DFT results

β-magnesium hydride in Pa-3, No. 205 | WC (remark: doubtful: it includes the strain energy of another functional's geometry) | energy relative to the rutile phase 17.69 meV per atom
modified-fluorite ruthenium dioxide | GFN1-xTB (tight binding) | energy relative to the rutile phase 88.48 meV per atom